Calculated properties

With r2SCAN, we obtain for GeO<sub>7</sub>SiY<sub>2</sub> (P4<sub>3</sub>, No. 78) a polycrystalline transverse sound velocity of 3.703 km s⁻¹ and a θ<sub>D</sub> from the mean sound velocity of 529.9 K.
With MGGAC, we obtain for V<sub>Zn</sub><sup>0</sup> (next to 4 Ga and 8 Pd) in GaMgPd<sub>4</sub>Zn<sub>2</sub> (P4/mmm, No. 123) (32-atom supercell) an electronic DOS in a window of about ±0.4 eV centered on the Fermi energy of 0.282 states/eV per atom.
With LDA, we obtain for Sc<sub>Ca</sub> in CaO<sub>4</sub>Ti<sub>2</sub> (Cmcm, No. 63) (1 out of 6) (remark: doubtful: it includes the strain energy of another functional's geometry) a substitution energy of 0.22 eV.
With r2SCAN, we obtain for V<sub>Co</sub><sup>0</sup> (next to 1 Pd and 6 Te) in Co<sub>2</sub>NiPdTe<sub>6</sub> (R3, No. 146) (30-atom supercell) (remark: doubtful: it relaxed to a cell whose proportions differ from the given one's by over 8%) an electronic DOS in a window of about ±0.4 eV centered on the Fermi energy of 0.589 states/eV per atom.
With r2SCAN, we obtain for Ba<sub>K</sub> in KTe<sub>5</sub>Tl (Cm, No. 8) (1 out of 4) a cell length a of 11.24 Å, a b lattice parameter of 8.971 Å, a cell parameter along the c axis of 5.641 Å, a mean dopant-site bond length (CN = 9) of 3.668 Å and a relative change in volume per atom of -1.125 %.
With TM, we obtain for Au<sub>2</sub>Cl<sub>2</sub>Se (P-1, No. 2) (remark: doubtful: it includes the strain energy of another functional's geometry) a ΔH<sub>f</sub> of -0.20 eV/atom.
With MS-PBEl, we obtain for Hf substituting for Mo in Mo3Ir (Pm-3n) (1 in 24) (remark: doubtful: it includes the strain energy of another functional's geometry) a substitution energy of -0.70 eV.
With PBEsol, we obtain for Si substituting for P (site 3 of 3) in In2NP (Cm) (1 in 9) a substitution energy of 1.67 eV.